Calculated properties

wurtzite gallium mononitride, sodium on the gallium site (Na(Ga)), charge -1, spin 1/2, about Cs symmetry, nucleus: Ga with 4 N at 1.94 to 1.96 Å, 3.44 Å from the atom with the most spin, mean of 2 alike by r2SCAN on HSE06 geometries -> nuclear quadrupole coupling constant (NQCC) of gallium-69 3.99 MHz, integrated spin magnetization in the atom's Voronoi volume -0.001 electrons
monoclinic gallium sesquioxide, fluorine–vacancy complex (F(O)–V(Ga)), charge -1, spin 1/2, on the Ga site with 4 O at a mean 1.84 Å and the O site with 3 Ga at a mean 1.91 Å, about Cs symmetry, nucleus: Ga with 4 O at 1.83 to 1.87 Å, 3.23 Å from the atom with the most spin, mean of 2 alike by r2SCAN on HSE06 geometries -> nuclear quadrupole coupling constant (NQCC) of gallium-69 15.3 MHz, integrated spin magnetization in the atom's Voronoi volume -0.001 electrons
monoclinic indium gallium zinc oxide (#10), lithium on the zinc site (Li(Zn)), Ga and Zn ordered in rows, charge +1, spin 1, about C1 symmetry, nucleus: Ga with 5 O at 1.87 to 2.13 Å, 1.91 Å from the atom with the most spin by DD-PBE0 on HSE06 geometries -> nuclear quadrupole coupling constant (NQCC) of gallium-69 -15.0 MHz, integrated spin magnetization in the atom's Voronoi volume -0.011 electrons